Computed values

a collision-limit estimate on CCSD(T)//PBE0-D3(BJ) run on the gas-phase reaction LaCp2Cl → LaCp2 + Cl (remark: not checked against measurements; a large T1 diagnostic) finished: maximum possible log10 k∞ at 200 °C, k∞ in s⁻¹ = -41.3, maximum possible log10 k∞ at 300 °C, k∞ in s⁻¹ = -31.2, maximum possible log10 k∞ at 400 °C, k∞ in s⁻¹ = -24.0
r²SCAN run on InAlP2 (P-4m2) with Te on 3.12% of the P sites (6.8×10²⁰ cm⁻³), ordered alloy, periodic array of neutral dopants, at the undoped r2SCAN lattice, no spin-orbit coupling (remark: the same calculation in HSE06 missed its lab check) finished: optical effective mass m*_opt from rigidly filling the undoped host's conduction band with as many electrons = 0.429 m0, rigid-band unscreened plasma energy of the pristine host at equal electron density = 1.48 eV
RPBE run on F interstitial at the coincidence-site interface between NiSi2(111) (Si-terminated) and TiN(111) (N-terminated), Γ = 1/0.88 atoms/nm², 7:12 interface supercell, twisted by 10.9°, TiN lattice strained -2.8% and -2.8% (remark: the same calculation in r2SCAN missed its lab check; an idealized interface, with no sites tried inside the TiN; the fracture surfaces are metastable; the conductor would break within itself first) finished: free-surface minus interface segregation energy per solute atom (Rice-Wang, negative = embrittling), with the solute on the NiSi2 fracture surface = -2.13 eV
rev-vdW-DF2 run on reaction Si3H8* + F* → SiH3SiH2SiH2* + HF* on Si-terminated TaSi2(10-12) precovered with 15.7 F per nm², 1.53 nm² of surface per periodic cell (remark: this method missed its lab check on clean surfaces' barriers; the surface itself rearranges; the layer rearranges into a lower form than its reference; the layer has a lower arrangement that the search missed; the barrier may be far too high, as the path may not begin at the reactant's lowest pose; the layer rearranges into a higher form than its reference, and a lower one may exist; the search may have missed a lower arrangement of the layer; may include a further rebuilding of the surface) finished: reverse barrier height, Eb,rev, from products at infinite separation on the surface = 1.92 eV
r²SCAN molecular dynamics run on rearranged form of amorphous SiO2 with F, one impact of a neutral 25 eV Ar atom, incident along the normal, aimed at a point 0.1 Å from the highest atom, which is F, on a line that passes 0.10 Å from F 0.8 Å above the top and 1.02 Å from Si 0.4 Å below the top, slab at 0 K, depths below the host's highest atom, negative above it (remark: the total energy wasn't well conserved; one trajectory, not a mean; a learned potential made the glass) finished: potential energy change at 109.3 fs = 12.73 eV, potential energy change at 309.9 fs = 10.27 eV, potential energy change at 513.9 fs = 8.19 eV, potential energy change at 708.9 fs = 6.43 eV, potential energy change at 945.9 fs = 5.09 eV
r²SCAN run on amorphous In-Ga-Zn oxide (In:Ga:Zn = 1:2:1), O atom (bonded to 2 Ga and 1 Zn; to 2 Ga and 2 Zn without the defect; 3.46 Å from the defect) at an O vacancy with one H 3.3 Å away (charge -1; as H on metal; the missing O was bonded to 2 Ga and 1 Zn; the metals nearest to the vacant site are In at 1.5 Å, Ga at 1.8 Å, Zn at 2.1 Å, In at 3.2 Å and Ga at 3.3 Å) (remark: not checked against measurements; a learned potential made the glass; metals trap two of the electrons, and in HSE06 such forms are almost never as stable as charge +1; without the cell's charged background, about 0.2 eV higher per unit of positive charge; with the core hole its sign may differ) finished: O 1s XPS binding energy shift (initial-state approximation) referenced to the mean of all O sites in the defect-free film = -0.08 eV, initial-state ΔBE(O 1s) vs. the same atom without the defect = -0.24 eV
PBEsol on r²SCAN geometries run on cubic titanium(IV) carbide (TiC) [Fm-3m], Bi_C center (remark: not checked against measurements) finished: solution energy of Bi relative to bulk Bi and diamond = 7.90 eV
HSE06 on r²SCAN geometries run on amorphous HfO2 with 6.7 OH per nm², then modified (OH replaced by Cl: 0.8 per nm²), recoil ejection of HfCl from the surface, kick along the outward normal to the group HfCl as a whole, which has 6 Hf-O bonds to the surface and whose Hf lies 2.19 Å below the highest atom, 1.19 nm² cell at 0 K (remark: not checked against measurements; a learned potential made the glass) finished: unrelaxed binding energy of HfCl (cost of removal as a neutral unit, all atoms fixed) = 20.87 eV
transition-state theory with Eckart tunneling on PBE0-D3(BJ)//ωB97X-D3(BJ) run on the gas-phase abstraction Rh(EtCp)(chd) + CH3 → Rh(cyclo[CH2CHCHCHCHCH])(EtCp) + CH4, chd: 1,3-cyclohexadiene (remark: not checked against measurements) finished: log10 k at 100 °C (high-pressure limit, k in cm³ molecule⁻¹ s⁻¹) = -15.1, log10 k at 200 °C (high-pressure limit, k in cm³ molecule⁻¹ s⁻¹) = -14.7, log10 k at 300 °C (high-pressure limit, k in cm³ molecule⁻¹ s⁻¹) = -14.5, log10 k at 400 °C (high-pressure limit, k in cm³ molecule⁻¹ s⁻¹) = -14.3
r²SCAN+rVV10 run on amorphous Si3N4 surface carrying 4.3 × 10¹⁴ NH2/cm² and 4.3 × 10¹⁴ NH/cm², band of the antisymmetric N-H stretch of hydrogen-bonded NH2 bonded to Si (one mode per cell) at the reacting site after the step N-H* + SiMe3(NMe2) → N-SiMe3* + HNMe2, cell covering 1.2 square nanometres (remark: not checked against measurements; one small patch, and a learned potential made the glass; the product may have lower forms) finished: IIR per cell (E ⊥ surface) = 1.3 km/mol
PBEsol on HSE06 geometries run on wurtzite zinc monoxide [P6_3mc], Ag_Zn–S_O pair, charge 0, spin 1/2, about C3v symmetry, nucleus: S with 3 Zn at 2.27 Å and 1 Ag at 2.32 Å, part of the defect, 2.32 Å from the atom with the most spin (remark: the isotropic part lacks core polarization) finished: ³³S Fermi contact hyperfine coupling = 39.9 MHz, uniaxial hyperfine constant (A∥ − a)/2 of sulfur-33 = 28.2 MHz
r²SCAN run on amorphous In-Ga-Zn oxide (In:Ga:Zn = 5:1:3), O atom (bonded to 2 In and 2 Zn; 2.49 Å from the defect) at interstitial H (charge +1; as a hydroxyl; nearest metals Zn at 2.6 Å, In at 2.6 Å, In at 2.7 Å, In at 2.7 Å and In at 2.8 Å) (remark: not checked against measurements; a learned potential made the glass; without the cell's charged background, about 0.2 eV higher per unit of positive charge; with the core hole its sign may differ) finished: O 1s XPS binding energy shift (initial-state approximation) referenced to the mean of all O sites in the defect-free film = 0.24 eV, initial-state ΔBE(O 1s) vs. the same atom without the defect = 0.02 eV
r²SCAN run on Cu(111)/Si-terminated 3C-SiC(111) coincidence interface containing Ge, Γ = 1/0.72 atoms/nm², 13:9 interface supercell, twisted by 13.9°, SiC lattice strained -1.4% and -1.4% (remark: this method missed its lab check; an idealized interface, with no sites tried inside the SiC; the conductor would break within itself first; includes a transfer of charge that parted faces wouldn't have) finished: free-surface minus interface segregation energy per solute atom (Rice-Wang, negative = embrittling), with the solute on the SiC fracture surface = -1.01 eV, change in Griffith work of interfacial separation due to the solute, per unit area, solute on the SiC free surface after cleavage = -0.22 J/m2
G0W0@ωB97X-D3(BJ)//ωB97X-D3(BJ) run on gaseous GeFBr3, name: tribromofluorogermane (remark: not checked against measurements) finished: electron binding energy of occupied level 9, numbered downward from the highest with degenerate levels taken together = 24.9 eV, electron binding energy of occupied level 10, numbered downward from the highest with degenerate levels taken together = 25.7 eV, electron binding energy of occupied level 11, numbered downward from the highest with degenerate levels taken together = 36.7 eV
a mean-field microkinetic model on optB88-vdW//rev-vdW-DF2 (worse than guessing on published processes) run on thermal atomic layer deposition of Rh on the (111) face of rhodium from dicarbonyl(η5-ethylcyclopentadienyl)rhodium(I) and then CH3OH, doses: 10 Pa for 2 s then 100 Pa for 10 s, with 5 s purges (remark: this model missed its lab check; the model has no sink for the precursor's carbon, so any that stays limits growth; unlimited, CVD-like growth from an endless supply of gas, with solid C favoured; not yet steady) finished: net Rh GPC at 400 °C = 0.75 atoms/nm²
r²SCAN run on amorphous Ga-Zn-O with Ga:Zn = 1:2, O atom (of a hydroxyl; neighbours Zn at 2.08 Å (which has 4 O), Zn at 2.21 Å (3 O), Zn at 2.24 Å (5 O); H at 0.969 Å; 0.97 Å from the defect) at interstitial H (charge -1; as a hydroxyl; nearest metals Zn at 2.3 Å, Zn at 2.4 Å, Zn at 2.6 Å, Zn at 2.7 Å and Ga at 3.0 Å) (remark: not checked against measurements; a learned potential made the glass; metals trap two of the electrons, and in HSE06 such forms are almost never as stable as charge +1; includes a lasting rearrangement of the glass; without the cell's charged background, about 0.2 eV higher per unit of positive charge; with the core hole its sign may differ) finished: O 1s XPS binding energy shift (initial-state approximation) referenced to the mean of all O sites in the defect-free film = 0.21 eV, initial-state ΔBE(O 1s) vs. the same atom without the defect = 0.81 eV
HSE06-D3(BJ)//r²SCAN+rVV10 run on hydroxylated α-Al2O3 (0001) with a bridging OH density of 15.3 nm⁻², reaction O-H* + Ti(OMe)4 → O-Ti(OMe)3* + MeOH (first ligand exchange), calculated in a cell of 1.37 square nanometers (remark: r2SCAN+rVV10 missed its lab check on barriers; a higher saddle may lie on the way) finished: energy barrier relative to the adsorbed reactants = 0.68 eV, barrier height measured from the separated reactants = -0.77 eV, back-reaction barrier from the surface-bound products = 0.92 eV, overall energy barrier including desorption (largest rise from any state to a subsequent one) = 0.76 eV
HSE06 on r²SCAN geometries run on amorphous Ga-Zn oxide (Ga:Zn = 2:1), Zn atom (bonded to 4 O; 3.90 Å from the defect) at an O vacancy (charge 0; the missing O was bonded to 2 Ga and 1 Zn; nearest metals Ga at 1.5 Å, Ga at 1.7 Å, Zn at 2.6 Å, Zn at 3.2 Å and Ga at 3.6 Å) (remark: such values missed their lab check; a learned potential made the glass) finished: QCC C_Q for Zn-67 = -13.5 MHz
RPBE//rev-vdW-DF2 run on SiH2I on the Si-terminated (112) surface of tetragonal MoSi2 bearing 1.8 C6H6 species per nm², 1.65 nm² of surface per periodic cell (remark: the same calculation in rev-vdW-DF2 missed its lab check on clean surfaces; the clean surface's cell may differ in width) finished: weakening of adsorption relative to the clean surface (positive if weaker) = 0.36 eV
rev-vdW-DF2 run on SiH2I on Co/Si-terminated CoSi(100) with 20.5 preadsorbed Co atoms/nm², 1.17 nm² of surface per periodic cell (remark: this method missed its lab check on clean surfaces; an adsorbed state may be short-lived) finished: formation energy referenced to gas-phase SiH4, HI and H2 = -3.19 eV, weakening of adsorption relative to the clean surface (positive if weaker) = -0.46 eV
r²SCAN run on Pb2ZrTiO6 [R3m], Ru on Zr's site (remark: the spin is unsure) finished: unpaired electron number in the q = -2 state = 0.0, unpaired electron number in the q = -4 state = 0.0, μ_Ru in the PAW sphere at defect charge state q = +3 = 0.77 μB, μ_Ru in the PAW sphere at defect charge state q = +2 = 1.39 μB, μ_Ru in the PAW sphere at defect charge state q = +1 = 1.98 μB, μ_Ru in the PAW sphere at defect charge state q = 0 = 1.46 μB
HSE06 run on beta-gallia [C2/m], C_O–Zn_Ga pair, ground-state structure at each charge state q (remark: the pair may not be bound; the supercell may bias an open shell's anisotropy; its two charges lie on unlike sites or axes; not checked against measurements) finished: (0/-1) charge transition level above the VBM at -1.5% hydrostatic volume change = 3.063 eV, (0/-1) charge transition level above the VBM at +1.5% hydrostatic volume change = 3.026 eV, (0/-1) charge transition level above the VBM at -2% biaxial strain in the (001) plane = 3.256 eV, (0/-1) charge transition level above the VBM at +2% biaxial strain in the (001) plane = 2.788 eV, thermodynamic transition level ε(0/-1) relative to the valence band maximum, uniaxial stress along [100] giving -1% strain = 3.042 eV, thermodynamic transition level ε(0/-1) relative to the valence band maximum, uniaxial stress along [100] giving +1% strain = 3.044 eV
rev-vdW-DF2 run on cyclic adsorbate cyclo[C(CF3)CHC(CF3)OSiO] on an Ir(111) slab (remark: this method missed its lab check) finished: formation energy, gas references HF, CH4, H2O, SiH4 and H2 = 6.37 eV
HSE06 on r²SCAN geometries run on amorphous In-Ga-O with In:Ga = 1:1, In atom (neighbours O at 2.04, 2.07 and 2.20 Å; nearest metal Ga at 3.03 Å; 1.58 Å from the defect) with the most spin in its sphere at an O vacancy with one H 3.2 Å away (charge 0; as H on metal; the missing O was bonded to 1 In and 2 Ga; the metals nearest to the vacant site are In at 1.6 Å, Ga at 2.0 Å, Ga at 2.7 Å, Ga at 3.5 Å and In at 3.7 Å) (remark: not checked against measurements; a learned potential made the glass; this method's Ga and In couplings were 30 to 70% too small in two measured radicals; the isotropic part lacks core polarization; this form is never the stable one in HSE06) finished: isotropic part of the ¹¹⁵In hyperfine tensor = 5046 MHz, smallest-magnitude eigenvalue of the In-115 hyperfine matrix = 4928 MHz, principal value of A(¹¹⁵In) with the second-largest magnitude = 4929 MHz, ¹¹⁵In hyperfine coupling tensor principal component (largest in magnitude) = 5281 MHz
HSE06 ΔSCF on r²SCAN geometries run on amorphous In-Zn oxide (In:Zn = 1:5), O atom (neighbours Zn at 1.90 Å (which has 3 O), Zn at 2.02 Å (4 O), Zn at 2.09 Å (4 O), In at 2.24 Å (5 O); 2.25 Å from the defect) at an O vacancy holding one H (charge +1; as H on metal; the missing O was bonded to 4 Zn; nearest metals Zn at 1.9 Å, Zn at 2.0 Å, Zn at 2.1 Å, Zn at 2.1 Å and Zn at 3.5 Å) (remark: not checked against measurements; a learned potential made the glass; without the cell's charged background, about 0.2 eV higher per unit of positive charge) finished: O 1s binding energy relative to the average for oxygen in the defect-free film = 0.26 eV
LAK on r²SCAN geometries run on amorphous Ga-Zn-O with Ga:Zn = 1:1, Ga atom (bonded to 4 O; 3.16 Å from the defect) at an O vacancy holding one H (charge -1; as H on metal; the missing O was bonded to 2 Ga and 1 Zn; nearest metals Ga at 1.9 Å, Zn at 2.1 Å, Ga at 2.6 Å, Zn at 3.0 Å and Zn at 3.1 Å) (remark: such values missed their lab check; a learned potential made the glass; metals trap two of the electrons) finished: nuclear quadrupole coupling constant C_Q of ⁷¹Ga = 17.7 MHz
LAK on r²SCAN geometries run on amorphous Ga-Zn-O with Ga:Zn = 1:5, O atom (bonded to 2 Ga and 2 Zn at 1.86 to 2.17 Å), pristine structure from quench run 6 (remark: such values missed their lab check; a learned potential made the glass) finished: ¹⁷O quadrupolar coupling constant C_Q = 3.63 MHz
harmonic transition-state theory on RPBE//rev-vdW-DF2 run on reaction Ni(CH2CHCH2)(Cp)* → Ni(cyclo[CCHCHCHCH])(CH2CHCH2)* + H* on Al/Ni-terminated NiAl(110) precovered with 5.3 CH3 per nm², 0.94 nm² of surface per periodic cell (remark: may be too fast, as any rise to the separated fragments isn't counted; the reactant is unbound in this method, so this means little) finished: log10(k1/s⁻¹), forward step, T = 200 °C = -2.2, log10(k1/s⁻¹), forward step, T = 300 °C = 0.4, log10(k1/s⁻¹), forward step, T = 400 °C = 2.2
transition-state theory on RPBE with r²SCAN+rVV10's prefactor run on Cr/Al(111) (single adatom) (remark: the same calculation in r2SCAN+rVV10 missed its lab check on barriers; only a scale, as the barrier is under 3 kT) finished: hop frequency per pathway in the easiest direction at 25 °C = 1.2e+12 s⁻¹, hop frequency per pathway in the easiest direction at 100 °C = 1.3e+12 s⁻¹, hop frequency per pathway in the easiest direction at 250 °C = 1.5e+12 s⁻¹, hop frequency per pathway in the easiest direction at 400 °C = 1.7e+12 s⁻¹
HSE06 run on wurtzite GaN [P63mc], Mn on Ga's site next to a vacancy of Ga, charge +1, spin 2, about C1 symmetry, nucleus: Ga with 4 N at 1.92 to 1.95 Å, 5.57 Å from the atom with the most spin (remark: a state with opposed spins is lower; the ground state is unsure; the isotropic part lacks core polarization) finished: ⁶⁹Ga principal hyperfine coupling constant (smallest in magnitude) = -24.5 MHz, ⁶⁹Ga A-tensor eigenvalue of intermediate magnitude = -24.8 MHz, ⁶⁹Ga A-tensor eigenvalue of largest magnitude = -25.2 MHz
RPBE ΔSCF on r²SCAN+rVV10 geometries run on W(110) (clean surface), N atom (in C8H24N4Ta; bonded to 2 C and Ta, and to W of the surface; one of 3 alike) of the adsorbed product of the step Ta(NMe2)5 → Ta(NMe2)4* + NMe2*, adsorbed at an areal density of 0.88/nm² (remark: not checked against measurements; the product may have lower forms) finished: core-level N 1s binding-energy shift (relative to N bonded to 2 C and Ta in gaseous Ta(NMe2)5, a mean over 5 such atoms, after adding the adsorbate-free surface's work function) = 1.07 eV
TASK run on H_i in the interfacial region of HfSiO4 on Si(001), 0.1 Å into the Si from interface 1, the upper (001) face of Si against HfSiO4, bonded to 1 O at charge +1, bonded to 1 Si at charge -1 (remark: one site in one model; one charge is only metastable; includes a wider rearrangement of the stack; its rebonding leaves an atom further out short of a bond; not converged with the cell's size; the same calculation in HSE06 missed its lab check) finished: ε(+1/0) − E_VBM, Si = 1.59 eV